DFT results

4H-silicon carbide, C-site N (N$_{C}$), 4H polytype, charge +1, on the C site with 4 Si at 1.88 to 1.90 Å, atom: C with 4 Si at 1.86 to 1.91 Å, 3.1 Å from the defect | r2SCAN meta-GGA | ground-state partial charge on carbon from Bader analysis: -2.73 e | defect-induced change in the Bader charge on carbon: 0.00 e
α-cristobalite SiO$_{2}$(101) surface with 4.9 single silanol groups per nm², C atom (in CHCl2HfO2; bonded to H and 2 O) of the adsorbed product of the step O-HfCl3* + HCOOH → O-HfCl2(O2CH)* + HCl (earlier: HfCl4 binds at O-H and loses Cl as HCl), coverage 0.61 per nm² | r²SCAN on r²SCAN+rVV10 geometries (remark: the product may have lower forms) | initial-state Bader charge of C (no core hole): 1.61 e
bare TiN(100), C atom (bonded to H, O and C, and to Ti of the surface) of intact adsorbed butanal, coverage 0.86 per nm² | r²SCAN on r²SCAN+rVV10 geometries | initial-state Bader charge of C (no core hole): 0.20 e | q$_{Bader}$(C) with the core hole (hole charge included): -0.57 e | adsorbate Bader electron gain in the core-hole state (overstates charge transfer): 0.60
bare α-Al2O3(0001), C atom (in C2H6N; bonded to 3 H and N; one of 2 alike) of reacted SiMe2(NMe2)2 (split into C4H12NSi (on Al and O) and C2H6N (on Al)), coverage 0.73 per nm² | r²SCAN on r²SCAN+rVV10 geometries (remark: other products may be lower) | initial-state Bader charge of C (no core hole): 0.36 e | q$_{Bader}$(C) with the core hole (hole charge included): -0.76 e | adsorbate Bader electron gain in the core-hole state (overstates charge transfer): 0.09
clean Ru(0001) surface, C atom (in C6H6N; bonded to N and 2 C) of the adsorbed product of the step aniline → NHPh* + H* (aniline dissociates at a bond to H), coverage 0.99 per nm² | r²SCAN on r²SCAN+rVV10 geometries (remark: the product may have lower forms) | initial-state Bader charge of C (no core hole): 0.49 e | q$_{Bader}$(C) with the core hole (hole charge included): -0.76 e | adsorbate Bader electron gain in the core-hole state (overstates charge transfer): 0.87
bare Si(100) p(2×2) surface with tilted dimers, C atom (in C2H6N; bonded to 3 H and N; one of 2 alike) of reacted SiH(NMe2)3 (split into C4H13N2Si (on Si) and C2H6N (on Si)), coverage 0.85 per nm² | r²SCAN on r²SCAN+rVV10 geometries (remark: other products may be lower) | initial-state Bader charge of C (no core hole): 0.36 e | q$_{Bader}$(C) with the core hole (hole charge included): -0.77 e | adsorbate Bader electron gain in the core-hole state (overstates charge transfer): 0.16 | CLS_max − CLS_min for C 1s over like atoms (initial state): 0.16 eV
bare W(110), C atom (bonded to H, 2 C and Hf; one of 5 alike) of intact adsorbed HfCp(NMe2)3, coverage 0.88 per nm² | r²SCAN on r²SCAN+rVV10 geometries | initial-state Bader charge of C (no core hole): -0.15 e | CLS_max − CLS_min for C 1s over like atoms (initial state): 0.12 eV
hydroxylated monoclinic HfO2(-111), with 2.3 terminal OH and 2.3 bridging OH per nm², C atom (bonded to 3 H and O; one of 4 alike) of intact adsorbed Hf(OMe)4, coverage 0.76 per nm² | r²SCAN on r²SCAN+rVV10 geometries (remark: a bond of the surface opens) | initial-state Bader charge of C (no core hole): 0.48 e | q$_{Bader}$(C) with the core hole (hole charge included): -0.59 e | adsorbate Bader electron gain in the core-hole state (overstates charge transfer): 0.17 | CLS_max − CLS_min for C 1s over like atoms (initial state): 0.75 eV